In the lab, unstrained SiC (3C, F-43m) shows a hole mass of 0.45 m_e.
Task: estimate the PBE+D3(BJ) result for 3C-SiC in F-43m, no. 216 (-2.4% [110] uniaxial strain, lateral dimensions fixed).
Answer: directional harmonic mean hole mass ⟨1/mh*⟩⁻¹ 0.516 mₑ, total energy per atom referenced to zero strain 10.17 meV atom⁻¹ and σ (uniaxial, tension positive) -13.17 GPa

Q: What does LDA give for NaTaN2 in R-3m?
A: The directional harmonic mean hole mass ⟨1/mh*⟩⁻¹ is 0.340 mₑ.

Task: estimate the PBE result for Li3As in P63/mmc (on the lattice of Li3P).
Answer: directional harmonic mean hole mass ⟨1/mh*⟩⁻¹ 0.529 mₑ

Q: What does mBJ give for YScIn2N4 in P4mm, no. 99?
A: The directional harmonic mean hole mass ⟨1/mh*⟩⁻¹ is 0.807 mₑ.

Task: estimate the LAK result for InGaAlP3 in P3m1, no. 156.
Answer: directional harmonic mean hole mass ⟨1/mh*⟩⁻¹ 0.321 mₑ

Task: estimate the LDA result for MgCdGe2O6 in R3.
Answer: directional harmonic mean hole mass ⟨1/mh*⟩⁻¹ 2.022 mₑ

Task: estimate the PBEsol result for CdMgSSe in R3m, no. 160.
Answer: directional harmonic mean hole mass ⟨1/mh*⟩⁻¹ 0.389 mₑ, Voigt–Reuss–Hill shear modulus 16.24 GPa, Hill-averaged Young's modulus 44.29 GPa, second-order elastic constant C11 82.04 GPa and second-order elastic constant C12 43.75 GPa

When unstrained GaP (F-43m) is measured, the shear modulus is 56.5 GPa. When unstrained GaP (sphalerite, F-43m) is measured, the hole mass is 0.67 m_e. When unstrained GaP (zincblende, F-43m) is measured, the Young's modulus is 142.9 GPa (isotropic polycrystal average).
Q: What does PBEsol give for GaP ((001) biaxial strain, ε = +1.6%)?
A: The directional harmonic mean hole mass ⟨1/mh*⟩⁻¹ is 0.194 mₑ, the Voigt–Reuss–Hill shear modulus is 52.11 GPa, the Hill-averaged Young's modulus is 128.1 GPa, the total energy per atom referenced to zero strain is 4.118 meV atom⁻¹ and the average in-plane normal stress (+ tensile, − compressive) is 2.024 GPa.